Simulation summary

allyl cation formation by electron impact in the gas phase (e + Ir(C3H5) → C3H5⁺ + Ir + 2e); ωB97M-V//ωB97X-D3(BJ) (remark: not checked against measurements; unsure, as CCSD(T) disagrees; includes a large, rough spin-orbit shift); thermochemical threshold Eth(0 K) 10.92 eV
the gas-phase dissociative ionization e⁻ + Pt(CO)2(CNMe) → Pt(CO)2⁺ + CNMe + 2 e⁻, CNMe: methyl isocyanide; B2GP-PLYP-D3(BJ)//ωB97X-D3(BJ) (remark: not checked against measurements); thermochemical threshold Eth(0 K) 10.43 eV